As for Si in plane 2 (site 3, with 1 Ti, 3 Ge and 1 Si as neighbours) at a contact of amorphous Ti0.33(Si,Ge)0.67 on Si0.5Ge0.5, sample 4 was studied in r²SCAN, where its volume increase due to the dopant equals 3.14 Å³, its energy remaining after the dopant is removed equals 0.00071 eV and its absolute value of the volume change that persists after the dopant is removed equals 0.11 Å³.
As for Si in plane 3 (site 1, with 4 Si as neighbours) at a contact of amorphous Ni0.50Si0.50 on Si, sample 3 was studied in r²SCAN, where its volume increase due to the dopant equals 2.11 Å³, its energy remaining after the dopant is removed equals 0.00072 eV and its absolute value of the volume change that persists after the dopant is removed equals 0.13 Å³.